Calculations on Zr2Ir2Zn [Immm] with DFT (r2SCAN) yield an interband ε2 (0.5 eV) of 42, an interband ε2 (0.75 eV) of 38, an interband ε2 (1 eV) of 38, an interband ε2 (1.25 eV) of 36, an interband ε2 (1.5 eV) of 23 and an interband ε2 (2 eV) of 13.

With DFT (r2SCAN), we obtain for Sc3SiC [Pm-3m] an interband ε2 (3 eV) of 12 and an interband ε2 (5 eV) of 8.6.

With DFT (r2SCAN), we obtain for Ba2Al7Si [P-4m2] an interband ε2 (0.5 eV) of 31, an interband ε2 (0.75 eV) of 28, an interband ε2 (1 eV) of 24, an interband ε2 (1.25 eV) of 24, an interband ε2 (1.5 eV) of 26 and an interband ε2 (2 eV) of 30.

Calculations on ThSi2-type yttrium disilicide [I41/amd] with DFT (r2SCAN) yield an interband ε2 (0.5 eV) of 78, an interband ε2 (0.75 eV) of 68, an interband ε2 (1 eV) of 52, an interband ε2 (1.25 eV) of 39, an interband ε2 (1.5 eV) of 29 and an interband ε2 (2 eV) of 20.

With DFT (r2SCAN), we obtain for Pt2CuAu [R-3m] an interband ε2 (0.5 eV) of 53, an interband ε2 (0.75 eV) of 50, an interband ε2 (1 eV) of 36, an interband ε2 (1.25 eV) of 26, an interband ε2 (1.5 eV) of 22 and an interband ε2 (2 eV) of 19.

With DFT (r2SCAN), we obtain for Mg5Ag4In [P4/mmm] an interband ε2 (0.5 eV) of 61, an interband ε2 (0.75 eV) of 29, an interband ε2 (1 eV) of 58, an interband ε2 (1.25 eV) of 32, an interband ε2 (1.5 eV) of 19 and an interband ε2 (2 eV) of 15.

Calculations on SrZnGe [P-6m2] with DFT (r2SCAN) yield an interband ε2 (0.5 eV) of 13, an interband ε2 (0.75 eV) of 9.4, an interband ε2 (1 eV) of 3.9, an interband ε2 (1.25 eV) of 11, an interband ε2 (1.5 eV) of 12 and an interband ε2 (2 eV) of 21.

With DFT (r2SCAN), we obtain for LaScNi4Ga2 [P-6m2] an interband ε2 (0.5 eV) of 84, an interband ε2 (0.75 eV) of 35, an interband ε2 (1 eV) of 26, an interband ε2 (1.25 eV) of 21, an interband ε2 (1.5 eV) of 18 and an interband ε2 (2 eV) of 16.

With DFT (r2SCAN), we obtain for Mg2Zr2Pt3 [R3m] an interband ε2 (0.5 eV) of 34, an interband ε2 (0.75 eV) of 46, an interband ε2 (1 eV) of 59, an interband ε2 (1.25 eV) of 51, an interband ε2 (1.5 eV) of 32 and an interband ε2 (2 eV) of 16.

With DFT (r2SCAN), we obtain for Y2Pt3GaGe4 [P-4m2] an interband ε2 (0.5 eV) of 44, an interband ε2 (0.75 eV) of 36, an interband ε2 (1 eV) of 26, an interband ε2 (1.25 eV) of 21, an interband ε2 (1.5 eV) of 23 and an interband ε2 (2 eV) of 18.

With DFT (r2SCAN), we obtain for Y4RuIr3 [P4/mmm] an interband ε2 (0.5 eV) of 107, an interband ε2 (0.75 eV) of 66, an interband ε2 (1 eV) of 37, an interband ε2 (1.25 eV) of 23, an interband ε2 (1.5 eV) of 14 and an interband ε2 (2 eV) of 9.2.

With DFT (r2SCAN), we obtain for BaMo6S8 [R-3] an interband ε2 (3 eV) of 14 and an interband ε2 (5 eV) of 10.

Calculations on PdAs [Pnma] with DFT (r2SCAN) yield an interband ε2 (0.5 eV) of 91, an interband ε2 (0.75 eV) of 71, an interband ε2 (1 eV) of 39, an interband ε2 (1.25 eV) of 31, an interband ε2 (1.5 eV) of 22 and an interband ε2 (2 eV) of 16.

Calculations on BaPdBi [P63/mmc] with r2SCAN+rVV10 yield an interband ε2 (0.5 eV) of 6.0, an interband ε2 (0.75 eV) of 9.0, an interband ε2 (1 eV) of 23, an interband ε2 (1.25 eV) of 8.1, an interband ε2 (1.5 eV) of 5.8 and an interband ε2 (2 eV) of 10.

Calculations on Ti3Mn [P4/mmm] with DFT (r2SCAN) yield an interband ε2 (0.5 eV) of 78, an interband ε2 (0.75 eV) of 68, an interband ε2 (1 eV) of 38, an interband ε2 (1.25 eV) of 23, an interband ε2 (1.5 eV) of 20 and an interband ε2 (2 eV) of 23.

Calculations on In5S8 [F-43m] with DFT (r2SCAN) yield an interband ε2 (0.5 eV) of 7.5, an interband ε2 (0.75 eV) of 2.5, an interband ε2 (1 eV) of 1.6, an interband ε2 (1.25 eV) of 1.2, an interband ε2 (1.5 eV) of 0.41 and an interband ε2 (2 eV) of 0.57.

Calculations on Sr2Pd4In3Bi [P-4m2] with DFT (r2SCAN) yield an interband ε2 (0.5 eV) of 89, an interband ε2 (0.75 eV) of 53, an interband ε2 (1 eV) of 47, an interband ε2 (1.25 eV) of 34, an interband ε2 (1.5 eV) of 20 and an interband ε2 (2 eV) of 8.0.

Calculations on Ba2La2Bi2P [I4/mmm] with r2SCAN+rVV10 yield an interband ε2 (0.5 eV) of 12, an interband ε2 (0.75 eV) of 5.3, an interband ε2 (1 eV) of 3.6, an interband ε2 (1.25 eV) of 4.4, an interband ε2 (1.5 eV) of 5.8 and an interband ε2 (2 eV) of 9.1.

With DFT (r2SCAN), we obtain for Sc3As2P [P-3m1] an interband ε2 (3 eV) of 12 and an interband ε2 (5 eV) of 8.8.

Calculations on Ca2Rh4ZnAs3 [P-4m2] with DFT (r2SCAN) yield an interband ε2 (3 eV) of 8.4 and an interband ε2 (5 eV) of 5.6.

Calculations on Tm2Ni2In [Cmmm] with DFT (r2SCAN) yield an interband ε2 (0.5 eV) of 69, an interband ε2 (0.75 eV) of 45, an interband ε2 (1 eV) of 28, an interband ε2 (1.25 eV) of 21, an interband ε2 (1.5 eV) of 23 and an interband ε2 (2 eV) of 15.

Calculations on LaCu2Zn [P63/mmc] with DFT (r2SCAN) yield an interband ε2 (3 eV) of 7.8 and an interband ε2 (5 eV) of 7.9.

With DFT (r2SCAN), we obtain for MgSi [Pnma] an interband ε2 (3 eV) of 26 and an interband ε2 (5 eV) of 7.6.

Calculations on La2PdIn2 [C2/m] with DFT (r2SCAN) yield an interband ε2 (0.5 eV) of 52, an interband ε2 (0.75 eV) of 38, an interband ε2 (1 eV) of 34, an interband ε2 (1.25 eV) of 24, an interband ε2 (1.5 eV) of 19 and an interband ε2 (2 eV) of 16.